Calculated properties

Crystal  Case  Theory  Remark  Zn 1s BE shift (initial state only) vs. mean Zn BE of the defect-free film [eV]  Zn 1s BE shift (initial state only, same atom, defective minus pristine) [eV]
amorphous In-Ga-Zn oxide (In:Ga:Zn = 2:1:2)  Zn atom (bonded to 4 O; 1.98 Å from the defect) at an O vacancy (charge +2; the missing O was bonded to 1 In, 1 Ga and 1 Zn; nearest metals Ga at 1.9 Å, Zn at 2.0 Å, In at 2.6 Å, Ga at 3.3 Å and Ga at 3.3 Å)  DFT (r2SCAN)  not checked against measurements; a learned potential made the glass; includes a lasting rearrangement of the glass; without the cell's charged background, about 0.2 eV higher per unit of positive charge; with the core hole its sign may differ  -0.02  0.10
a-InZnO (In:Zn = 1:2)  Zn atom (bonded to 4 O; 3.77 Å from the defect) at interstitial H (charge +1; as a hydroxyl; nearest metals Zn at 2.3 Å, Zn at 2.4 Å, In at 2.5 Å, Zn at 2.5 Å and Zn at 2.6 Å)  DFT (r2SCAN)  not checked against measurements; a learned potential made the glass; without the cell's charged background, about 0.2 eV higher per unit of positive charge; with the core hole its sign may differ  0.32  0.19
amorphous In-Zn oxide (In:Zn = 1:3)  Zn atom (bonded to 4 O; 3.37 Å from the defect) at an O vacancy (charge +2; the missing O was bonded to 4 Zn; nearest metals Zn at 1.5 Å, Zn at 1.9 Å, Zn at 2.8 Å, Zn at 2.9 Å and Zn at 3.0 Å)  DFT (r2SCAN)  not checked against measurements; a learned potential made the glass; includes a lasting rearrangement of the glass; without the cell's charged background, about 0.2 eV higher per unit of positive charge; with the core hole its sign may differ  0.14  0.45
a-GaZnO (Ga:Zn = 1:2)  Zn atom (with a share of the trapped electrons; neighbours O at 2.01, 2.14 and 2.19 Å; nearest metal Zn at 2.46 Å; 1.97 Å from the defect) at an O vacancy (charge 0; the missing O was bonded to 4 Zn; nearest metals Zn at 1.7 Å, Zn at 1.8 Å, Zn at 2.0 Å, Zn at 3.1 Å and Zn at 3.3 Å)  DFT (r2SCAN)  not checked against measurements; a learned potential made the glass; with the core hole its sign may differ  0.79  0.17
a-InZnO (In:Zn = 1:5)  Zn atom (bonded to 3 O; to 4 O without the defect; 1.82 Å from the defect) at an O vacancy holding one H (charge -1; as H on metal; the missing O was bonded to 2 In and 1 Zn; nearest metals In at 1.7 Å, Zn at 1.8 Å, In at 2.6 Å, Zn at 2.8 Å and In at 3.0 Å)  DFT (r2SCAN)  not checked against measurements; a learned potential made the glass; it may ionize in a larger cell; metals trap two of the electrons, and in HSE06 such forms are almost never as stable as charge +1; without the cell's charged background, about 0.2 eV higher per unit of positive charge; with the core hole its sign may differ  0.52  0.69
amorphous In-Ga-Zn oxide (In:Ga:Zn = 1:1:2)  Zn atom (bonded to 4 O; 2.42 Å from the defect) at interstitial H (charge -1; as a hydroxyl; nearest metals Zn at 2.4 Å, In at 2.6 Å, In at 2.7 Å, Ga at 2.9 Å and Zn at 2.9 Å)  DFT (r2SCAN)  not checked against measurements; a learned potential made the glass; it may ionize in a larger cell; metals trap two of the electrons, and in HSE06 such forms are almost never as stable as charge +1; includes a lasting rearrangement of the glass; without the cell's charged background, about 0.2 eV higher per unit of positive charge; with the core hole its sign may differ  -0.14  0.41
amorphous In-Ga-Zn oxide (In:Ga:Zn = 1:1:4)  Zn atom (neighbours O at 1.91 and 1.93 Å; H at 1.64 Å; nearest metal Zn at 2.57 Å; 1.64 Å from the defect) at an O vacancy with one H 2.9 Å away (charge -1; as H on metal; the missing O was bonded to 4 Zn; the metals nearest to the vacant site are Zn at 1.1 Å, Zn at 1.6 Å, Zn at 2.2 Å, Zn at 3.2 Å and Zn at 3.3 Å)  DFT (r2SCAN)  not checked against measurements; a learned potential made the glass; metals trap two of the electrons, and in HSE06 such forms are almost never as stable as charge +1; includes a lasting rearrangement of the glass; without the cell's charged background, about 0.2 eV higher per unit of positive charge; with the core hole its sign may differ  0.98  1.15
amorphous In-Ga-Zn oxide (In:Ga:Zn = 1:3:6)  Zn atom (bonded to 4 O; 2.88 Å from the defect) at interstitial H (charge -1; as H on metal; nearest metals Zn at 1.7 Å, Ga at 1.9 Å, Zn at 2.1 Å, Ga at 2.4 Å and Zn at 2.9 Å)  DFT (r2SCAN)  not checked against measurements; a learned potential made the glass; usually not the lowest form at this charge; without the cell's charged background, about 0.2 eV higher per unit of positive charge; with the core hole its sign may differ  -0.17  -0.02
amorphous In-Ga-Zn oxide (In:Ga:Zn = 3:2:1)  Zn atom (bonded to 5 O; 2.90 Å from the defect) at an O vacancy holding one H (charge -1; as H on metal; the missing O was bonded to 2 In, 1 Ga and 1 Zn; nearest metals Ga at 1.6 Å, In at 2.1 Å, In at 2.2 Å, Zn at 2.9 Å and Zn at 3.0 Å)  DFT (r2SCAN)  not checked against measurements; a learned potential made the glass; it may ionize in a larger cell; metals trap two of the electrons, and in HSE06 such forms are almost never as stable as charge +1; without the cell's charged background, about 0.2 eV higher per unit of positive charge; with the core hole its sign may differ  -0.19  -0.20
amorphous oxide with a metal composition of In:Ga:Zn = 1:2:1  Zn atom (bonded to 4 O; 3.61 Å from the defect) at interstitial H (charge -1; as a hydroxyl; nearest metals Ga at 2.4 Å, Zn at 2.6 Å, In at 3.0 Å, Ga at 3.1 Å and Ga at 3.5 Å)  DFT (r2SCAN)  not checked against measurements; a learned potential made the glass; it may ionize in a larger cell; metals trap two of the electrons, and in HSE06 such forms are almost never as stable as charge +1; without the cell's charged background, about 0.2 eV higher per unit of positive charge; with the core hole its sign may differ  -0.55  -0.28
amorphous oxide with a metal composition of In:Ga:Zn = 2:1:3  Zn atom (bonded to 4 O; 2.87 Å from the defect) at an O vacancy holding two H (charge +2; as one H on metal and a hydroxyl; the missing O was bonded to 3 In and 1 Zn; nearest metals In at 2.0 Å, Zn at 2.3 Å, In at 2.4 Å, In at 2.8 Å and Zn at 2.8 Å)  DFT (r2SCAN)  not checked against measurements; a learned potential made the glass; without the cell's charged background, about 0.2 eV higher per unit of positive charge; with the core hole its sign may differ  0.51  0.07
a-GaZnO (Ga:Zn = 1:5)  Zn atom (bonded to 4 O; 3.33 Å from the defect) at an O vacancy holding one H (charge -1; as H on metal; the missing O was bonded to 1 Ga and 3 Zn; nearest metals Zn at 1.6 Å, Zn at 2.2 Å, Zn at 2.2 Å, Ga at 2.3 Å and Zn at 3.3 Å)  DFT (r2SCAN)  not checked against measurements; a learned potential made the glass; it may ionize in a larger cell; metals trap two of the electrons, and in HSE06 such forms are almost never as stable as charge +1; without the cell's charged background, about 0.2 eV higher per unit of positive charge; with the core hole its sign may differ  -0.33  -0.02